Calculations on the etch step (*Si)2CCl2 + Cl(g) → (*Si)CCl3 + *Si• (Cl• breaking the C-Si back bond, from the C side; once the site has reacted with 1 Cl2; C in place of the reacting Si atom) on Cl-terminated Si(100)-(2×1), one Cl per dimer atom (1.18 nm² surface cell) with RPBE//r2SCAN+rVV10 (remark: not checked against measurements; includes the strain of a crowded layer; other bonds change too; without the halogen atom's spin-orbit coupling) yield a reaction energy (from the separated reactants to the product) of -1.78 eV.
With ωB97M-V/SMD//B3LYP-D4, we obtain for the second reaction intermediate (IM2) in the aqueous-phase Si–O scission of the SiO2 model cluster Si(OH)F2-OSiH3 by HF (2 further explicit waters, etchant at 1 mol/L, associative path; at this point: adduct) a Si-O Wiberg bond order (bond to the leaving group) of 0.42, an intrinsic atomic orbital charge on the central Si of 2.03 e and an intrinsic atomic orbital charge on the leaving O of -0.86 e.
Calculations on Mo36Si24C40 (amorphous) (quenched from the melt) with GGA-PBEsol (remark: some light atoms bonded to each other; a learned potential made the glass) yield a shortest distance from Si to the nearest Si of 2.29 Å, a shortest distance from Si to the nearest Mo of 2.37 Å, a shortest distance from Si to the nearest C of 1.81 Å, a shortest distance from Mo to the nearest Mo of 2.50 Å, a shortest distance from Mo to the nearest C of 1.95 Å and a shortest distance from C to the nearest C of 1.35 Å.
Calculations on a freestanding 0.46 nm thick membrane with (10-10) surface orientation, made of Al3Ir intermetallic (space group P63/mmc) (4 atomic layers thick, Al-terminated top and bottom, current in the [0001] direction at 300 K) with RPBE on rescaled r2SCAN geometries (remark: not checked against measurements; partly reconstructed from the ideal cut) yield a ballistic conductance per width (Fermi level shifted by -0.2 eV) of 2.62 G₀/nm, a ballistic conductance per width (Fermi level shifted by -0.1 eV) of 3.12 G₀/nm, a ballistic conductance per width (Fermi level shifted by +0.1 eV) of 4.37 G₀/nm and a ballistic conductance per width (Fermi level shifted by +0.2 eV) of 4.19 G₀/nm.